{"formula": "Hf2Zr4Ga3N3", "sg": "P1", "xc": "GAM", "density of states N(E) averaged over approximately EF ± 0.4 eV [states/eV per atom]": 0.367, "formation energy referenced to the R3m phases of Hf2GaN and Zr2GaN [meV/atom]": -0.988}
{"formula": "MgZnCdGe3As6", "sg": "P1", "xc": "optB86b-vdW", "density of states N(E) averaged over approximately EF ± 0.4 eV [states/eV per atom]": 0.172}